Relaxed structures from a DFT study of B on Ga's site at the perfect screw dislocation in GaAs (F-43m)

They can include metastable forms and reference structures, such as a clean host or a free molecule. Learned potentials proposed many of the starting structures, and made any amorphous part.

The defect in the dipole's cell (As288BGa287, charge -2), relaxed in r2SCAN:
576
Lattice="21.2493 -19.6576 2.0034 20.655 19.6576 -2.0062 0 0 16.0337" pbc="T T T"
Ga 30.105 10.227 -0.957
As 13.841 9.349 -0.751
Ga 13.841 6.898 -0.681
As 27.772 9.467 -0.739
Ga 16.158 10.179 -0.598
Ga 23.133 10.248 -0.56
As 16.154 12.631 -0.558
Ga 25.433 13.555 -0.584
As 18.516 6.12 -0.504
As 25.477 6.131 -0.537
Ga 20.829 6.958 -0.483
As 20.816 9.414 -0.525
As 23.12 12.707 -0.498
Ga 18.462 13.473 -0.469
Ga 18.548 3.667 -0.36
Ga 25.507 3.651 -0.375
As 18.438 15.925 -0.316
Ga 20.734 16.779 -0.286
Ga 23.286 0.441 -0.044
Ga 40.716 0.391 0.042
As 20.649 19.228 -0.011
As 27.6 -0.309 0.122
Ga 5.789 0.484 0.119
Ga 29.889 0.605 0.2
Ga 14.127 -2.954 0.382
As 5.687 2.925 0.388
Ga 27.976 -2.765 0.47
Ga 35.954 3.592 0.458
As 33.646 2.726 0.64
Ga 8.002 3.704 0.618
As 11.857 -3.882 0.696
As 8.008 6.17 0.728
As 30.396 -6.943 0.815
Ga 11.812 -6.299 0.779
Ga 31.265 6.91 0.925
As 10.333 9.417 0.972
As 31.28 9.382 0.993
As 9.461 -6.972 1.129
Ga 10.328 6.957 1.055
Ga 32.724 -6.188 1.153
As 32.729 -3.743 1.173
As 28.913 6.186 1.222
Ga 12.664 10.197 1.206
As 12.728 2.789 1.328
Ga 28.917 3.737 1.307
Ga 26.619 10.275 1.307
As 15.019 6.093 1.37
As 17.327 9.377 1.426
As 24.304 9.437 1.429
As 26.618 12.739 1.374
Ga 14.974 13.46 1.428
Ga 7.042 -2.769 1.534
Ga 15.035 3.636 1.517
As 21.998 6.15 1.529
Ga 17.336 6.923 1.475
Ga 24.317 6.976 1.456
Ga 19.641 10.215 1.478
As 19.627 12.669 1.531
Ga 21.937 13.508 1.529
As 4.742 -3.642 1.594
Ga 35.025 -2.928 1.574
As 26.65 2.629 1.604
As 10.716 -0.565 1.662
As 19.719 2.847 1.68
Ga 22.025 3.694 1.668
As 21.9 15.962 1.689
B 26.598 0.438 1.838
As 24.609 -0.288 1.949
Ga 12.951 0.374 1.917
As 17.516 -0.454 2.023
As 34.844 -0.504 1.974
Ga 37.166 0.345 2.03
Ga 2.271 0.436 2.016
Ga 19.814 0.399 1.97
As 6.959 -0.332 2.102
As 19.997 -16.814 2.311
Ga 22.298 -15.958 2.317
As 22.244 -3.644 2.27
Ga 17.577 -2.906 2.27
Ga 24.561 -2.766 2.294
As 22.277 -13.503 2.449
As 19.941 -6.971 2.437
Ga 22.256 -6.11 2.433
As 15.273 -3.755 2.403
As 37.14 2.794 2.414
Ga 4.528 3.735 2.41
Ga 17.616 -12.748 2.503
Ga 24.587 -12.662 2.516
As 17.623 -10.284 2.548
As 24.587 -10.206 2.54
Ga 19.937 -9.434 2.491
Ga 15.278 -6.211 2.541
As 29.255 -3.633 2.527
As 15.302 -13.592 2.608
As 26.902 -6.91 2.582
Ga 10.614 -2.913 2.615
Ga 26.899 -9.357 2.666
Ga 30.073 0.583 2.673
As 9.175 3.018 2.72
Ga 12.955 -9.495 2.77
As 12.966 -7.038 2.778
Ga 29.226 -6.08 2.757
Ga 32.463 3.625 2.784
As 32.473 6.093 2.859
Ga 30.113 10.23 3.05
Ga 31.581 -2.843 3.117
Ga 9.077 0.612 3.069
As 11.522 6.119 3.129
As 33.909 -7.014 3.196
Ga 8.291 -6.103 3.197
As 30.134 2.963 3.243
Ga 11.524 3.652 3.225
Ga 13.843 6.928 3.33
Ga 27.794 6.976 3.282
As 13.832 9.386 3.259
As 27.787 9.441 3.275
As 8.318 -3.63 3.368
As 25.491 6.119 3.43
Ga 16.153 10.197 3.41
Ga 23.129 10.241 3.446
As 16.141 12.65 3.448
Ga 25.428 13.547 3.416
As 18.508 6.11 3.502
Ga 20.823 6.952 3.521
As 20.812 9.408 3.481
As 23.117 12.699 3.505
Ga 18.452 13.486 3.541
As 36.205 -3.75 3.578
As 27.792 -0.196 3.556
As 16.223 2.81 3.581
Ga 25.523 3.644 3.552
Ga 18.537 3.655 3.646
Ga 38.502 -2.908 3.703
Ga 3.542 -2.835 3.656
As 23.193 2.884 3.69
As 18.42 15.94 3.693
Ga 20.719 16.787 3.726
Ga 23.34 0.438 3.921
As 38.42 -0.46 3.977
As 3.384 -0.394 4
As 21.033 -0.417 3.966
Ga 16.275 0.371 3.964
Ga 40.713 0.393 4.021
As 20.628 19.237 4.005
As 31.434 -0.687 4.129
As 13.943 -0.481 4.068
Ga 33.666 0.256 4.114
Ga 5.651 0.442 4.081
Ga 21.058 -2.865 4.244
As 23.475 -16.771 4.297
Ga 18.795 -16.014 4.345
As 18.754 -3.722 4.283
Ga 27.994 -2.657 4.313
Ga 18.769 -6.177 4.434
As 25.716 -3.616 4.353
Ga 14.082 -2.927 4.388
As 5.708 2.912 4.397
As 18.789 -13.551 4.485
As 25.76 -13.468 4.526
Ga 21.101 -12.7 4.462
As 21.104 -10.239 4.497
Ga 23.419 -9.389 4.526
As 16.459 -7.021 4.528
As 23.42 -6.929 4.461
Ga 25.739 -6.076 4.543
Ga 35.925 3.588 4.487
Ga 16.455 -9.478 4.569
Ga 14.136 -12.771 4.66
Ga 28.074 -12.639 4.693
As 14.145 -10.315 4.723
As 28.079 -10.187 4.693
As 11.747 -3.665 4.68
As 33.627 2.722 4.684
Ga 7.996 3.843 4.677
As 30.415 -6.932 4.827
Ga 11.759 -6.153 4.778
As 7.988 6.265 4.75
Ga 30.403 -9.384 4.921
Ga 31.289 6.919 4.935
As 10.338 9.434 4.979
As 31.29 9.389 4.999
As 9.453 -6.957 5.142
Ga 10.333 6.977 5.061
Ga 32.757 -6.193 5.183
As 32.752 -3.78 5.198
As 28.973 6.129 5.245
Ga 12.664 10.216 5.236
Ga 26.611 10.275 5.3
As 12.721 2.739 5.365
Ga 29.001 3.645 5.376
As 15.014 6.076 5.372
Ga 24.322 6.948 5.445
As 17.326 9.375 5.427
As 24.305 9.417 5.424
As 26.603 12.731 5.378
Ga 7.06 -2.809 5.507
Ga 15.031 3.612 5.53
As 21.997 6.147 5.53
Ga 17.332 6.917 5.48
Ga 19.641 10.215 5.482
As 19.631 12.672 5.532
Ga 14.976 13.462 5.453
Ga 21.943 13.514 5.532
As 4.746 -3.656 5.592
Ga 35.028 -2.928 5.595
As 26.665 2.91 5.599
Ga 9.041 0.561 5.676
As 19.72 2.847 5.68
Ga 22.025 3.694 5.67
As 21.911 15.972 5.688
Ga 26.8 0.465 5.753
Ga 19.826 0.397 5.919
As 17.53 -0.46 5.955
As 35.011 -0.498 6.018
As 6.833 -0.387 6.03
As 24.478 -0.376 5.972
Ga 37.27 0.345 6.034
Ga 12.853 0.333 6.13
Ga 2.266 0.439 6.057
As 19.991 -16.813 6.311
Ga 22.293 -15.961 6.317
As 22.224 -3.678 6.284
Ga 17.573 -2.907 6.258
Ga 24.535 -2.818 6.31
As 19.931 -6.983 6.449
Ga 22.244 -6.133 6.444
As 15.271 -3.759 6.38
As 37.165 2.795 6.416
Ga 4.524 3.736 6.389
As 22.282 -13.503 6.453
Ga 17.607 -12.752 6.515
Ga 24.594 -12.653 6.523
As 24.594 -10.196 6.545
Ga 19.931 -9.441 6.503
Ga 15.28 -6.215 6.533
As 29.251 -3.554 6.511
As 15.296 -13.596 6.629
As 17.618 -10.288 6.561
As 26.919 -6.896 6.585
Ga 12.96 -9.488 6.744
Ga 26.914 -9.356 6.666
As 12.963 -7.029 6.724
Ga 29.235 -6.016 6.739
As 9.17 2.877 6.651
Ga 10.611 -3.014 6.826
Ga 32.416 3.582 6.83
As 32.458 6.071 6.878
Ga 31.589 -2.81 7.125
As 10.698 -0.588 7.083
As 31.702 -0.399 7.127
As 11.507 6.115 7.131
Ga 30.11 10.228 7.054
As 33.907 -6.993 7.244
Ga 8.27 -6.114 7.213
Ga 11.48 3.652 7.199
Ga 13.841 6.901 7.332
Ga 27.79 7.003 7.251
As 13.842 9.354 7.257
As 27.781 9.456 7.264
As 8.273 -3.653 7.404
As 30.117 2.807 7.385
Ga 16.158 10.182 7.418
Ga 23.136 10.242 7.443
Ga 25.433 13.555 7.424
As 18.518 6.118 7.506
As 25.479 6.165 7.456
Ga 20.831 6.958 7.525
As 20.817 9.414 7.485
As 16.155 12.634 7.455
As 23.122 12.704 7.509
Ga 18.462 13.476 7.548
As 36.205 -3.749 7.603
As 16.246 2.813 7.592
Ga 18.547 3.666 7.649
Ga 25.506 3.707 7.61
Ga 38.499 -2.905 7.728
Ga 3.557 -2.824 7.656
As 23.19 2.883 7.693
As 18.438 15.929 7.697
Ga 20.735 16.781 7.73
As 27.821 -0.368 7.941
Ga 23.255 0.432 7.925
As 14.197 -0.502 8.048
As 38.424 -0.457 8.023
As 3.481 -0.38 8.011
As 20.952 -0.42 7.977
Ga 16.443 0.378 7.953
Ga 40.706 0.395 8.048
As 20.65 19.232 7.997
Ga 33.756 0.281 8.117
Ga 5.784 0.486 8.132
Ga 21.037 -2.869 8.249
As 23.468 -16.766 8.305
As 18.731 -3.72 8.288
Ga 18.805 -16.005 8.352
Ga 18.754 -6.176 8.441
As 25.711 -3.648 8.375
Ga 14.127 -2.953 8.393
Ga 28.027 -2.784 8.428
As 5.685 2.928 8.402
As 18.798 -13.546 8.491
As 25.763 -13.464 8.535
Ga 21.107 -12.701 8.466
As 21.106 -10.244 8.504
Ga 23.419 -9.398 8.535
As 16.442 -7.017 8.538
As 23.415 -6.945 8.471
Ga 25.73 -6.097 8.548
Ga 35.967 3.614 8.483
Ga 16.443 -9.477 8.578
Ga 30.035 0.475 8.554
Ga 8.001 3.706 8.633
Ga 14.118 -12.763 8.672
Ga 28.07 -12.614 8.734
As 14.123 -10.292 8.731
As 28.08 -10.164 8.716
As 11.857 -3.881 8.709
As 33.682 2.747 8.694
As 8.008 6.172 8.742
As 30.41 -6.904 8.823
Ga 11.813 -6.298 8.793
Ga 30.409 -9.368 8.928
Ga 31.291 6.946 8.935
As 10.333 9.424 8.986
As 31.293 9.41 9.01
As 9.462 -6.971 9.141
Ga 10.327 6.961 9.07
Ga 32.725 -6.11 9.204
As 28.942 6.257 9.247
Ga 12.67 10.184 9.218
As 32.709 -3.643 9.256
As 12.73 2.787 9.342
Ga 28.97 3.83 9.317
Ga 26.621 10.281 9.307
As 15.024 6.087 9.38
As 17.332 9.373 9.438
As 24.303 9.446 9.439
As 26.619 12.743 9.382
Ga 7.041 -2.768 9.547
Ga 15.037 3.631 9.53
As 21.997 6.151 9.539
Ga 17.341 6.918 9.488
Ga 24.313 6.988 9.465
Ga 19.645 10.212 9.491
As 19.632 12.666 9.543
Ga 14.987 13.444 9.453
Ga 21.943 13.503 9.542
As 4.741 -3.641 9.604
Ga 35.032 -2.928 9.619
As 26.676 2.904 9.612
As 10.72 -0.564 9.677
As 19.715 2.848 9.691
Ga 22.021 3.694 9.676
As 21.905 15.959 9.702
Ga 12.958 0.372 9.931
Ga 26.621 0.431 9.903
As 17.506 -0.455 10.029
As 24.346 -0.396 9.989
Ga 2.272 0.437 10.028
Ga 19.8 0.4 9.969
As 34.987 -0.492 10.057
As 6.958 -0.332 10.114
Ga 37.265 0.372 10.079
As 19.998 -16.81 10.32
Ga 22.298 -15.954 10.33
As 22.203 -3.69 10.288
Ga 17.575 -2.905 10.281
Ga 24.509 -2.836 10.316
Ga 22.236 -6.142 10.448
As 15.273 -3.751 10.416
As 37.178 2.818 10.429
Ga 4.528 3.735 10.425
As 22.28 -13.499 10.463
Ga 17.622 -12.742 10.52
Ga 24.591 -12.656 10.531
Ga 19.933 -9.442 10.507
As 19.925 -6.986 10.452
As 15.313 -13.577 10.628
As 17.621 -10.282 10.564
As 24.594 -10.198 10.555
As 26.915 -6.891 10.602
Ga 15.281 -6.206 10.555
As 29.264 -3.594 10.589
Ga 10.616 -2.911 10.63
Ga 26.908 -9.344 10.682
As 9.174 3.016 10.734
Ga 12.966 -9.479 10.784
As 12.971 -7.027 10.794
Ga 29.246 -6.059 10.772
Ga 32.484 3.648 10.788
As 32.474 6.114 10.88
Ga 29.951 0.651 11.047
Ga 9.078 0.611 11.083
As 11.523 6.114 11.142
Ga 30.115 10.248 11.064
As 33.924 -7.029 11.203
Ga 8.292 -6.099 11.209
Ga 11.524 3.648 11.239
Ga 31.578 -2.879 11.308
As 30.125 3.06 11.311
Ga 13.849 6.911 11.342
Ga 27.778 7.027 11.292
As 13.842 9.365 11.267
As 27.781 9.48 11.29
As 8.318 -3.627 11.382
Ga 16.161 10.182 11.427
Ga 25.43 13.545 11.43
As 18.511 6.108 11.518
As 25.47 6.182 11.468
Ga 20.825 6.951 11.536
As 20.814 9.407 11.496
Ga 23.132 10.238 11.466
As 16.156 12.634 11.466
As 23.12 12.697 11.523
As 36.229 -3.765 11.599
As 16.223 2.81 11.598
Ga 25.491 3.724 11.59
Ga 18.464 13.475 11.558
Ga 38.523 -2.911 11.727
Ga 3.545 -2.835 11.67
As 23.182 2.887 11.701
Ga 18.537 3.652 11.663
As 18.438 15.929 11.711
Ga 20.734 16.782 11.743
As 38.479 -0.461 12.017
As 3.384 -0.395 12.013
As 20.951 -0.427 11.999
As 27.854 -0.318 11.972
Ga 16.282 0.372 11.982
Ga 23.224 0.437 11.963
As 20.649 19.231 12.037
As 13.949 -0.479 12.086
Ga 5.651 0.44 12.095
Ga 33.889 0.356 12.131
Ga 40.759 0.395 12.051
As 23.475 -16.77 12.31
As 18.737 -3.728 12.301
Ga 21.038 -2.875 12.262
As 31.637 -0.559 12.332
Ga 18.824 -15.999 12.363
As 25.695 -3.633 12.384
Ga 14.085 -2.924 12.404
Ga 28.002 -2.753 12.445
As 5.706 2.909 12.412
As 18.802 -13.541 12.502
As 25.76 -13.469 12.542
Ga 21.111 -12.696 12.479
As 21.105 -10.239 12.514
Ga 23.419 -9.395 12.544
As 16.453 -7.021 12.545
As 23.411 -6.94 12.478
Ga 18.762 -6.181 12.451
Ga 35.981 3.624 12.496
Ga 16.456 -9.476 12.586
Ga 25.726 -6.088 12.56
Ga 14.142 -12.761 12.675
Ga 28.073 -12.643 12.708
As 14.146 -10.307 12.74
As 28.077 -10.191 12.709
As 11.749 -3.659 12.697
As 33.678 2.782 12.691
Ga 7.994 3.837 12.693
Ga 11.762 -6.145 12.795
As 7.986 6.259 12.766
Ga 30.4 -9.394 12.94
As 30.404 -6.936 12.853
Ga 31.278 6.942 12.943
As 10.338 9.419 12.994
As 31.288 9.406 13.016
Ga 10.332 6.965 13.075
As 9.454 -6.944 13.159
Ga 32.765 -6.277 13.194
As 32.796 -3.861 13.244
Ga 12.674 10.172 13.245
As 28.941 6.209 13.264
Ga 26.606 10.286 13.326
As 12.722 2.738 13.382
Ga 28.937 3.757 13.364
As 15.015 6.072 13.392
As 17.329 9.368 13.447
As 26.602 12.74 13.4
Ga 7.062 -2.81 13.523
Ga 17.334 6.911 13.499
Ga 24.313 6.961 13.494
As 24.3 9.427 13.459
Ga 19.644 10.21 13.502
Ga 14.986 13.441 13.465
As 4.748 -3.657 13.607
Ga 35.067 -2.959 13.614
As 26.636 2.92 13.612
Ga 15.033 3.609 13.551
As 21.991 6.152 13.552
As 19.636 12.666 13.553
Ga 21.948 13.51 13.551
Ga 9.041 0.559 13.691
As 19.716 2.847 13.702
Ga 22.02 3.699 13.685
As 21.916 15.967 13.709
As 17.52 -0.458 13.991
As 35.101 -0.517 14.021
As 6.832 -0.387 14.046
As 24.385 -0.382 13.987
Ga 19.812 0.399 13.972
Ga 26.674 0.477 13.951
Ga 12.857 0.333 14.149
Ga 2.281 0.436 14.081
Ga 37.35 0.361 14.07
As 20.008 -16.811 14.331
Ga 22.305 -15.96 14.338
As 22.202 -3.684 14.303
Ga 17.57 -2.907 14.282
Ga 24.504 -2.824 14.33
As 15.269 -3.758 14.4
As 37.185 2.802 14.433
Ga 4.526 3.731 14.409
As 22.286 -13.503 14.472
Ga 17.624 -12.738 14.531
Ga 24.595 -12.658 14.542
Ga 19.933 -9.439 14.519
As 19.925 -6.983 14.467
Ga 22.236 -6.137 14.46
As 15.312 -13.571 14.645
As 17.621 -10.279 14.579
As 24.589 -10.204 14.565
As 26.898 -6.921 14.605
Ga 15.281 -6.213 14.553
As 29.199 -3.602 14.594
Ga 26.908 -9.376 14.685
As 12.962 -7.024 14.743
As 9.169 2.875 14.668
Ga 12.961 -9.481 14.76
Ga 29.21 -6.07 14.785
Ga 10.612 -3.013 14.846
Ga 32.426 3.623 14.816
As 31.588 -0.574 14.926
As 32.451 6.093 14.884
Ga 31.56 -3.006 15.132
As 10.7 -0.587 15.101
As 11.507 6.111 15.148
As 33.926 -7.046 15.247
Ga 8.27 -6.11 15.233
Ga 11.48 3.649 15.216
As 30.091 2.901 15.306
Ga 27.764 7.019 15.29
As 8.274 -3.651 15.424
As 36.224 -3.768 15.621
As 16.246 2.815 15.616
Ga 38.516 -2.915 15.74
Ga 3.562 -2.829 15.675
As 23.177 2.885 15.71
As 3.488 -0.384 16.035
As 20.976 -0.413 16.025
Ga 33.746 0.3 15.952
Ga 16.438 0.38 15.987
As 14.194 -0.503 16.074
As 38.438 -0.471 16.062
As 23.472 -16.77 16.327
As 18.733 -3.717 16.311
Ga 21.038 -2.861 16.276
Ga 18.826 -16 16.372
As 25.686 -3.662 16.382
As 18.803 -13.544 16.509
Ga 21.111 -12.7 16.485
As 21.105 -10.244 16.522
As 23.406 -6.948 16.487
Ga 18.757 -6.173 16.462
As 25.761 -13.471 16.555
Ga 16.444 -9.474 16.598
Ga 23.416 -9.401 16.555
As 16.444 -7.015 16.557
Ga 25.719 -6.11 16.569
Ga 14.121 -12.756 16.688
As 14.123 -10.289 16.748
As 28.073 -10.18 16.735
Ga 28.068 -12.626 16.752
Ga 30.405 -9.399 16.946
